an O vacancy in amorphous InGaZnO4, 168-atom sample no. 8 by DD-PBE0 (remark: a learned potential made the glass; not checked against measurements; corrected for the glass's own relaxation; a lower path may be missing) → long-range migration enthalpy Em from the ground-state site, q = +2 1.58 eV
rhombohedral LaAlO3, F dopant on an O site (FO), defect charge of +1 by DFT (r2SCAN) → net Bader charge of one lanthanum atom located 2.9 Å from the centre of the defect 2.16 e, net Bader charge of one oxygen atom located 3.5 Å from the centre of the defect -1.55 e, average Bader charge of 2 O atoms 3.8 Å from the defect center -1.57 e
PtBi2 (P31m), r2SCAN structure by HSE06 + Boltzmann transport with a constant relaxation time (remark: the same calculation in r2SCAN missed its lab check on Hall coefficients for a constant mean free path; without dispersion, so weakly bound layers or chains may lie too far apart) → ordinary Hall coefficient R0 at 295 K in a weak field parallel to a (negative for electron-like carriers) 2.51 ×10⁻¹⁰ m³/C, normal Hall coefficient at 295 K in a weak magnetic field parallel to c (negative for n-type conduction) 6.49 ×10⁻¹⁰ m³/C, ordinary ⟨RH⟩ (295 K, B → 0, orientation average) 3.83 ×10⁻¹⁰ m³/C
4H-SiC(0001), with one H on each top Si atom, etch step (*C)3SiH + H2O(g) + H2O(g) → (*C)3Si(OH) + H2(g) + H2O(g) (H2O replacing H, with a second H2O as the proton's relay), 0.98 nm² cell by r2SCAN+rVV10 (remark: on the hexagonally stacked one of this polytype's two terraces) → length of the newly formed Si–O bond in the product 1.65 Å